* baddeleyite (ZrO₂), aluminum at the zirconium position adjacent to chlorine at the oxygen position (Al_Zr–Cl_O), charge -1, spin 1/2, on the O site with 3 Zr at a mean 2.09 Å, about C1 symmetry, nucleus: Zr with 7 O at 2.05 to 2.31 Å, 5.65 Å from the atom with the most spin: DD-PBE0 on HSE06 geometries (remark: not checked against measurements) ⁹¹Zr nuclear quadrupole coupling constant (NQCC) -25.9 MHz